PBE0 run on baddeleyite-type hafnium oxide, C_{O}–Lu_{Hf} complex finished: binding energy Eb ((C_{O}–Lu_{Hf})⁺³ from C_{O}⁺⁴ + Lu_{Hf}⁻¹, positive = bound) = 1.09 eV, binding energy Eb ((C_{O}–Lu_{Hf})⁺² from C_{O}⁺³ + Lu_{Hf}⁻¹, positive = bound) = 1.08 eV, binding energy Eb ((C_{O}–Lu_{Hf})⁰ from C_{O}⁺¹ + Lu_{Hf}⁻¹, positive = bound) = 0.53 eV, binding energy Eb ((C_{O}–Lu_{Hf})⁻³ from C_{O}⁻² + Lu_{Hf}⁻¹, positive = bound) = -0.88 eV